First-principles data

| compound | symmetry | case | theory | substitution energy [eV] |
|---|---|---|---|---|
| ordered AlP0.75As0.25 | Amm2, #38 | Cd substitutional on Al (next to 4 P), doped at 1 in 16, biaxially strained by -1.2% in the (001) plane | PET-MAD-S 1.6 (machine-learned potential) | 1.6 |